Computed values

Q: What does PET-OMat-S (machine-learned potential) give for ordered Cd0.2Hg0.8Se0.6Te0.4 [Imm2, No. 44] (+0.8% isotropic strain within the (001) plane)?
A: The lowest zone-centre optic mode frequency (negative when imaginary) is 20.20 cm^-1.

Q: What does SevenNet-0 (machine-learned potential) give for ordered Mg0.2Zn0.8O [R-3m, No. 166]?
A: The lowest zone-centre optic mode frequency (negative when imaginary) is 67.97 cm^-1.

Task: estimate the PET-OMAD-S (machine-learned potential) result for In2Al3P5 [I-4m2].
Answer: lowest zone-centre optic mode frequency (negative when imaginary) 54.63 cm^-1, isotropic average of the lattice thermal conductivity tensor at 300 K 25.52 W/(m·K), κ_lat ⊥ c at 300 K 30.69 W/(m·K) and directionally averaged lattice thermal conductivity at 300 K without isotope scattering 25.57 W/(m·K)

Task: estimate the EAM (force field) result for hexagonal close-packed Al (+1.2% shear, axes [1-100] and [0001]).
Answer: lowest zone-centre optic mode frequency (negative when imaginary) 122.3 cm^-1

Task: estimate the r2SCAN+D3(BJ) result for Sb4O2S2TeSe [Cm, No. 8].
Answer: lowest zone-centre optic mode frequency (negative when imaginary) 22.17 cm^-1

Q: What does DFT-LDA give for Pb7Si [R3m, No. 160]?
A: The lowest zone-centre optic mode frequency (negative when imaginary) is 17.72 cm^-1.

Task: estimate the PET-MAD-S 1.6 (machine-learned potential) result for GaAl2SbP2 [Cm].
Answer: lowest zone-centre optic mode frequency (negative when imaginary) 81.35 cm^-1

Task: estimate the DFT (PBEsol) result for Ag2InSnSb2 [R3m, No. 160] (ε_[0001] = -0.75%, uniaxial).
Answer: lowest zone-centre optic mode frequency (negative when imaginary) 34.79 cm^-1

Q: What does r2SCAN meta-GGA give for ordered Sn0.2Si0.3Ge0.5 [R3m, No. 160]?
A: The lowest zone-centre optic mode frequency (negative when imaginary) is 40.16 cm^-1.

Q: What does r2SCAN meta-GGA give for trigonal silver fulminate (AgNCO) [R-3] (at 4 GPa)?
A: The lowest zone-centre optic mode frequency (negative when imaginary) is 28.24 cm^-1, the orientationally averaged electronic relative permittivity εr,∞ is 3.898, the n∞ (orientational average) is 1.974 and the linear birefringence (e-ray index minus o-ray index) is 0.430.

Task: estimate the BEEF-vdW result for GeAlSbSe [P3m1, No. 156].
Answer: lowest zone-centre optic mode frequency (negative when imaginary) 53.30 cm^-1

Q: What does r2SCAN meta-GGA give for BaZnS2O8 [R-3, No. 148]?
A: The lowest zone-centre optic mode frequency (negative when imaginary) is 92.50 cm^-1, the orientationally averaged electronic relative permittivity εr,∞ is 2.825, the n∞ (orientational average) is 1.681 and the linear birefringence (e-ray index minus o-ray index) is -0.025.

Q: What does DFT (PBEsol) give for Au2Cu3 [R-3m, No. 166]?
A: The lowest zone-centre optic mode frequency (negative when imaginary) is 66.06 cm^-1, the phonon resistivity ρph perpendicular to c at T = 300 K is 6.146 μΩ cm, the phonon-limited resistivity along the c axis at 300 K is 6.273 μΩ cm, the electron-phonon interaction constant lambda is 0.230 and the electron MFP at 300 K is 17.34 nm.

Task: estimate the DFT (PBEsol) result for ScZrNi4Al2 [P-6m2, No. 187].
Answer: lowest zone-centre optic mode frequency (negative when imaginary) 115.5 cm^-1, phonon resistivity ρph perpendicular to c at T = 300 K 25.32 μΩ cm, phonon-limited resistivity along the c axis at 300 K 36.40 μΩ cm, electron-phonon interaction constant lambda 0.455 and electron MFP at 300 K 4.134 nm

Task: estimate the r2SCAN meta-GGA result for TiPdAu [I4mm, No. 107] (-1.5% isotropic strain within the (110) plane).
Answer: lowest zone-centre optic mode frequency (negative when imaginary) 127.1 cm^-1

Q: What does r2SCAN meta-GGA give for Bi2Te3 [P2_1/m, No. 11]?
A: The lowest zone-centre optic mode frequency (negative when imaginary) is 34.38 cm^-1.

Task: estimate the HSE06 hybrid DFT result for stannite-type Cu2ZnGeS4 ((001) plane strained biaxially by -1.5%, remaining dimensions unchanged).
Answer: lowest zone-centre optic mode frequency (negative when imaginary) 80.62 cm^-1

Q: What does PET-OMAD-S (machine-learned potential) give for RbIrS2 [R3m, No. 160] (in the unit cell of CsIrS2)?
A: The lowest zone-centre optic mode frequency (negative when imaginary) is 64.57 cm^-1.

Q: What does DFT (PBEsol) give for Ta2VCo2Ni [C2/m, No. 12]?
A: The lowest zone-centre optic mode frequency (negative when imaginary) is 104.8 cm^-1.

Q: What does PET-MAD-S 1.6 (machine-learned potential) give for Ca2PH [P-3m1, No. 164]?
A: The lowest zone-centre optic mode frequency (negative when imaginary) is -299.6 cm^-1.

Q: What does MACE-MPA-0 (machine-learned potential) give for Sn6SiO8 [F-43m] (at 7.5 GPa)?
A: The lowest zone-centre optic mode frequency (negative when imaginary) is 14.22 cm^-1.

Q: What does DFT (PBEsol) give for MgNb2O5 [Cmcm, No. 63]?
A: The lowest zone-centre optic mode frequency (negative when imaginary) is -60.04 cm^-1.

Q: What does r2SCAN meta-GGA give for Ca3FeNb2O9 [P-3m1, No. 164]?
A: The lowest zone-centre optic mode frequency (negative when imaginary) is -172.1 cm^-1.

Task: estimate the DFT (PBEsol) result for ScRuRhGa [F-43m, No. 216].
Answer: lowest zone-centre optic mode frequency (negative when imaginary) 170.1 cm^-1

Task: estimate the r2SCAN meta-GGA result for InGa3NSb3 [P3m1, No. 156].
Answer: lowest zone-centre optic mode frequency (negative when imaginary) -104.2 cm^-1

Task: estimate the DFT-LDA result for ordered GaP0.2As0.6Sb0.2 [Imm2, No. 44].
Answer: lowest zone-centre optic mode frequency (negative when imaginary) 47.64 cm^-1

Task: estimate the DFT (PBEsol) result for Ta2VCo2Cu [C2/m, No. 12].
Answer: lowest zone-centre optic mode frequency (negative when imaginary) 87.70 cm^-1

Task: estimate the DFT-LDA result for ordered Sc0.5In0.5N [R3m, No. 160].
Answer: lowest zone-centre optic mode frequency (negative when imaginary) 107.0 cm^-1

Q: What does DFT (PBEsol) give for HfTa2 [P6/mmm, No. 191]?
A: The lowest zone-centre optic mode frequency (negative when imaginary) is -81.55 cm^-1.

Q: What does DFT (PBEsol) give for TiPH [F-43m, No. 216]?
A: The lowest zone-centre optic mode frequency (negative when imaginary) is -446.2 cm^-1.

Q: What does HSE06 hybrid DFT give for Na3NbS2Se2 [Fmm2]?
A: The lowest zone-centre optic mode frequency (negative when imaginary) is 47.27 cm^-1.

Q: What does DFT (PBEsol) give for Ta7Pt [I4/mmm, No. 139] (uniaxial [100] strain of -1.5%, laterally clamped)?
A: The lowest zone-centre optic mode frequency (negative when imaginary) is 106.5 cm^-1.